Formula  Symmetry  Case  Method  Remark  Result
H-covered 4H-SiC(0001) with bilayer steps, apart from the reacting sites  -  reaction Cl* → Cl(g) (desorption of a radical) at a surface C atom at a step's edge, next to an H-covered C atom, in-plane cell area 2.62 nm²  r2SCAN+rVV10  -  length of the C-Cl bond before it breaks 1.84 Å
the reaction TiCpN* + H* → TiN* + CpH* on N/Ti-terminated TiN(100)  -  -  RPBE//rev-vdW-DF2  only an estimate, as no saddle converged  activation barrier from the separately adsorbed reactants 2.04 eV
amorphous SiO2 with a surface OH density of 4.1 nm⁻²  -  Cl atom (in C3H7ClSi; bonded to Si; accepting an H bond from O) of the adsorbed product of the step O-H* + O-Si(nPr)Cl2* → (O)2Si(nPr)Cl* + HCl (earlier: Si(nPr)Cl3 binds at O-H and loses Cl as HCl), adsorbed at a surface density of 0.69 × 10¹⁴ per cm²  HSE06 ΔSCF on r2SCAN+rVV10 geometries  its lab check passed, but had no case like this; one small patch, and a learned potential made the glass; the surface is metastable, as it has a lower form; the product may have lower forms  core-level Cl 2p3/2 binding energy (from the vacuum level of the adsorbate-free surface, calibrated to one measured line) 206.01 eV
clean InAs(110) surface  -  reaction Zn (adatom) + In (top layer) → Zn (top layer) + In (adatom) (an adatom's exchange into the top layer), cell cross-section 1.57 nm² parallel to the surface  r2SCAN+rVV10  -  zero-point correction to the activation barrier -0.01 eV; zero-point correction to the reaction energy -0.01 eV
oxygen-vacancy–fluorine complex near the interface of an amorphous Al2O3 film on amorphous InGaZn4O7  -  0.2 Å deep in a-InGaZn4O7, measured from interface 2  HISS  one site in one model; a lower structure may be missing; includes a wider rearrangement of the stack; not checked against measurements  binding energy (positive if bound) relative to a free F atom (Fermi level at the VBM of amorphous InGaZn4O7) 3.41 eV; binding energy (positive if bound) relative to a free F atom (Fermi level at mid-gap of amorphous InGaZn4O7) 5.10 eV
H/GaN(0001)  -  reaction SiH2(g) + H* → SiH3* (insertion in a surface bond) at a surface Ga atom, H on 3 of every 4 surface atoms, 1.05 nm² slab cell  r2SCAN+rVV10  not checked against measurements; a structure isn't fully relaxed  transition-state energy (relative to the separated reactants) -1.45 eV
amorphous In-Ga-O with In:Ga = 1:1  -  O atom (neighbours Ga at 1.95 Å (which has 5 O), In at 2.08 Å (5 O), In at 2.27 Å (6 O), In at 2.39 Å (6 O)), no defects, quench #2, broadening = 1 eV, energy calibrated to expt. ZnO peak  LAK with a full core hole on r2SCAN geometries  not checked against measurements; a learned potential made the glass  peak cross-section of the O K-edge absorption (1st of 3 peaks) 1.04 Mb; peak cross-section of the O K-edge absorption (2nd of 3 peaks) 0.77 Mb; peak cross-section of the O K-edge absorption (3rd of 3 peaks) 0.60 Mb
gas-phase ion-pair formation e⁻ + Zn(OMe) → Zn⁺ + OCH3⁻ + e⁻  -  -  B2GP-PLYP-D3(BJ)//ωB97X-D3(BJ)  not checked against measurements  thermochemical threshold energy at 0 K 8.98 eV
layer of adsorbed cyclopentadienyl (Cp) on the Si-terminated (111) surface of CoSi2  -  1.49 nm² of surface per periodic cell  r2SCAN+rVV10//rev-vdW-DF2  not checked against measurements; a forced packing, past saturation  mean formation energy per adsorbate (6.1 per nm², against CH4(g) and H2(g)) 7.08 eV
bare (0001)-oriented slab of hexagonal La2O3  -  Cl atom (bonded to 3 La of the surface) of the adsorbed product of the step MoO2Cl2 → MoO2Cl* + Cl*, adsorbed at a surface density of 0.83 × 10¹⁴ per cm²  r2SCAN on r2SCAN+rVV10 geometries  the product may have lower forms; a little less sure, as it converged slowly  Bader charge of Cl (with the core hole, counting its charge) 0.02 e; adsorbate's gain of Bader electrons with the core hole (which overstates the charge transfer) 0.13
freestanding HfO2 membrane with (112) faces and 8 cation layers, derived from the tetragonal P42/nmc polymorph  -  indexing cell: 3.6 × 3.6 × 5.2 Å, supercell: 2×1, surfaces: bare  r2SCAN+rVV10  not checked against measurements; it may have no barrier to the lower form; only metastable  spacing between cation layers 1 and 2 (counted from the surface, mean of both faces) 1.518 Å; spacing between cation layers 2 and 3 (counted from the surface, mean of both faces) 1.955 Å; spacing between cation layers 3 and 4 (counted from the surface, mean of both faces) 1.781 Å; spacing between cation layers 4 and 5 (counted from the surface, mean of both faces) 1.794 Å
Laves phase Mg2Cu3Si  -  (10-10)-oriented single crystal, current in the (10-10) plane at 90° to [-12-10], completely diffuse boundary scattering at the surfaces  r2SCAN + a Boltzmann size-effect model  not checked against measurements; its bulk resistivity comes from a calculation that missed its lab check  square-wire resistivity at 295 K (5 nm wide) 16.9 μΩ cm; square-wire resistivity at 295 K (10 nm wide) 10.7 μΩ cm; square-wire resistivity at 295 K (20 nm wide) 7.52 μΩ cm
amorphous In-Zn-O with In:Zn = 2:1  -  O atom (bonded to 3 In at 2.01 to 2.14 Å), non-defective cell, melt-quench realization 2  DFT-r2SCAN  such values missed their lab check; a learned potential made the glass  quadrupole coupling C_Q of ¹⁷O 5.31 MHz; field-gradient asymmetry η 0.32
Cl-terminated Si(110)  -  reaction SiH2(g) + Cl* → SiH2Cl* (insertion in a surface bond) at a surface Si atom, cell cross-section 1.25 nm² parallel to the surface  transition-state theory on rev-vdW-DF2//r2SCAN+rVV10  not checked against measurements; includes the strain of a crowded layer  log10 of the rate constant of crossing the barrier in s⁻¹ (from the adsorbed state, 400 °C) 8.3; log10 of the rate constant of crossing the barrier in s⁻¹ (from the adsorbed state, 600 °C) 9.0; log10 of the rate constant of crossing the barrier in s⁻¹ (from the adsorbed state, 800 °C) 9.4; log10 of the rate constant of crossing the barrier in s⁻¹ (from the adsorbed state, 1000 °C) 9.7
diamond-cubic Ge  Fd-3m  B on Ge's site next to interstitial F, at the measured lattice, charge 0, atom: F with 1 B at 1.50 Å and 1 Ge at 1.97 Å, part of the defect  DFT-r2SCAN  -  Bader charge of F (ground state) -0.87 e
beta-trisilicon tetranitride  No. 176  silicon-on-nitrogen antisite defect (Si_N), N site type: 3 × Si at mean 1.74 Å, spin polarization 1 μB at q = 0 and 0 μB at q = -1, metastable minimum used for q = 0  DD-r2SCAN  one charge is never the lowest (negative U); from an extrapolated curve; such barriers missed their lab check, and real ones can be far lower  classical capture barrier from the configuration-coordinate curves (hole capture at charge -1) 1.55 eV
B-diniobium pentoxide  No. 15  silicon at an interstitial site (Si_i), μi = μi(pure element) for every species  r2SCAN with HSE06 band edges  a lower state may be missing; not checked against measurements  formation energy with Fermi level in mid gap -6.38 eV; most stable charge with Fermi level in mid gap 4 e
Mo(110) bearing 3.6 terrace Cl per nm²  -  etch step *MoCl3 + *Cl → MoCl4(g) (the Mo is an adatom, and takes Cl from the terrace), simulation cell with a 1.12 nm² cross-section parallel to the surface  transition-state theory on rev-vdW-DF2//r2SCAN+rVV10  not checked against measurements; the products lie above the transition state  log10 of the rate constant of crossing the barrier in s⁻¹ (25 °C) 4.3; log10 of the rate constant of crossing the barrier in s⁻¹ (250 °C) 8.2; log10 of the rate constant of crossing the barrier in s⁻¹ (600 °C) 10.2
gaseous Co(CO)4  -  10 Pa in N2 diluent (100 Pa)  PBE0-D3(BJ)  not checked against measurements  log10 of the equilibrium fraction of formula units that are monomers (100 °C) 0.0; log10 of the equilibrium fraction of formula units that are monomers (200 °C) 0.0; log10 of the equilibrium fraction of formula units that are monomers (300 °C) 0.0; log10 of the equilibrium fraction of formula units that are monomers (400 °C) 0.0
free pair of neutral cobalt and germanium atoms  -  lowest state identified, atoms colliding head-on, vs. initial relative kinetic energy  scalar-relativistic LDA  not checked against measurements  distance of closest approach (at 1000 eV) 0.546 Å; distance of closest approach (at 3000 eV) 0.3859 Å
gaseous TaCl3(NEtMe)⁺  -  singlet, cation of: trichloro(ethylmethylamido)tantalum  ωB97X-D3(BJ)  -  Hirshfeld charge on the Ta atom 0.74 e; least positive Hirshfeld charge on one Cl atom -0.02 e; most positive Hirshfeld charge on one Cl atom 0.02 e; Hirshfeld charge on the ethylmethylamido ligand 0.28 e
decomposition of surface-bound CH3NH to surface-bound CH3 and NH on silicon-terminated Mo3Si(110)  -  -  harmonic transition-state theory on r2SCAN+rVV10//rev-vdW-DF2  the same calculation in rev-vdW-DF2 missed its lab check on barriers  log10 of the forward rate constant in s⁻¹ (200 °C) -7.7; log10 of the forward rate constant in s⁻¹ (300 °C) -4.1; log10 of the forward rate constant in s⁻¹ (400 °C) -1.6; log10 of the backward rate constant in s⁻¹ (300 °C, per site at unit coverages) -7.4
4H-carborundum  -  arsenic dopant on a silicon site paired with nitrogen at an interstitial site (As_Si–N_i), 4H polytype, charge +1, spin 1/2, on the quasi-cubic site of Si, about C1 symmetry, nucleus: C with 4 Si at 1.85 to 1.90 Å, 2.76 Å from the atom with the most spin  r2SCAN on HSE06 geometries  in a test radical the isotropic part was over 25% off the all-electron value  isotropic ¹³C hyperfine coupling a 17.3 MHz; axial ¹³C hyperfine coupling b (A∥ = a + 2b) 2.76 MHz
perovskite BaTiO3 with 1 Y_Ti and 1 Ta_Ti substitutions in 8 formula units  -  stress-free monoclinic Cm phase, most stable ordering found, pseudocubic frame with a ≤ b ≤ c  DFT-PBEsol  the same calculation in PBEsol on the r2SCAN+rVV10 structure missed its lab check  optical permittivity along a 5.48; optical permittivity along b 5.48; optical permittivity along c 5.19